With DFT (PBEsol), we obtain for Na2SnMg2Te4 (C2/m) (remark: doubtful) an ε_∞ (isotropic average) of 8.889 and a static refractive index n(0) averaged over directions of 2.982.

Calculations on Ba2GeSe4 (Ama2) with r2SCAN+SOC (remark: doubtful: it includes the strain energy of another functional's geometry) yield a ΔE_f of -1.6 eV/atom.

With HSE06 hybrid DFT, we obtain for MgLi2TiSe4 (I-4) a CBM effective mass of 1.72 m0.

Calculations on LiLa2NbO6 (P21/c) with HSE06 hybrid DFT yield a calculated direct band gap of 5.164 eV.